First-principles data

According to rev-vdW-DF2, Cd$_8$S$_3$Se$_3$Te$_2$ (space group P4mm, tetragonal) has a near-Fermi-level density of states (DOS, window half-width ≈ 0.4 eV) of 0.182 states/eV per atom.

At the PBEsol level, ordered Mg$_7$Al$_{0.5}$Ga$_{0.5}$ (space group Amm2, orthorhombic) (shear strain of +4.5% between the [100] and [001] directions) shows a near-Fermi-level density of states (DOS, window half-width ≈ 0.4 eV) of 0.385 states/eV per atom and a shear stress τ of 0.598 GPa.

According to r²SCAN, C14 Al$_2$Hf (biaxially strained by +2% in the (0001) plane) (remark: doubtful: the average over energy may be far from the value at the Fermi level itself, and can even change the other way) has a near-Fermi-level density of states (DOS, window half-width ≈ 0.4 eV) of 0.348 states/eV per atom.

At the r2SCAN+SOC level, Cd6SnSe7 (space group I4/mmm) (remark: doubtful) shows a near-Fermi-level density of states (DOS, window half-width ≈ 0.4 eV) of 0.108 states/eV per atom.

At the PBE level, Hf3Ta2S2Se8 (space group Cm) (+1% biaxial strain in the (010) plane) shows a near-Fermi-level density of states (DOS, window half-width ≈ 0.4 eV) of 0.319 states/eV per atom.

At the r²SCAN level, HfNb$_2$Mo$_3$N$_6$ (hafnium niobium molybdenum nitride) (space group P3m1, trigonal) (+3% strain along [1-100], no Poisson relaxation) shows a near-Fermi-level density of states (DOS, window half-width ≈ 0.4 eV) of 0.406 states/eV per atom, a strain energy of 13.84 meV/atom and a uniaxial stress σ (positive in tension) of 13.89 GPa.

At the PBEsol level, HfZrTi2Si2Ge2 (space group Pm) (-2% biaxial strain in the (100) plane) shows a near-Fermi-level density of states (DOS, window half-width ≈ 0.4 eV) of 0.383 states/eV per atom.

At the BLYP level, VCoNiSi$_3$ (vanadium cobalt nickel silicide) (space group R3m, rhombohedral) (+3.6% strain along [0001], no Poisson relaxation) shows a near-Fermi-level density of states (DOS, window half-width ≈ 0.4 eV) of 0.579 states/eV per atom.

At the PBE level, MnTe (manganese telluride) (space group R-3m, rhombohedral) shows a near-Fermi-level density of states (DOS, window half-width ≈ 0.4 eV) of 0.244 states/eV per atom and a maximum spin magnetic moment on a single atom of 3.942 μB. Experiment gives MnTe (NiAs type, P63/mmc) an ordered moment of 5 μB (for Mn).

At the r²SCAN level, pentlandite Co$_9$S$_8$ (-3% strain along [001], no Poisson relaxation) shows a near-Fermi-level density of states (DOS, window half-width ≈ 0.4 eV) of 0.387 states/eV per atom, a strain energy of 11.02 meV/atom and a uniaxial stress σ (positive in tension) of -8.879 GPa.

At the PBE level, Ti6AgAu (space group P4/mmm) (P4/mmm order with 67% unlike pairs) shows a near-Fermi-level density of states (DOS, window half-width ≈ 0.4 eV) of 1.577 states/eV per atom and a relative energy E$_{rel}$ (reference: Fm-3m ordering) of 1.139 meV/atom.

At the PBE+D3(BJ) level, BaPb$_3$ intermetallic (space group R-3m, rhombohedral) (uniaxially strained by +1% along [0001]) shows a near-Fermi-level density of states (DOS, window half-width ≈ 0.4 eV) of 0.483 states/eV per atom, a strain energy of 0.652 meV/atom and a uniaxial stress σ (positive in tension) of 0.545 GPa.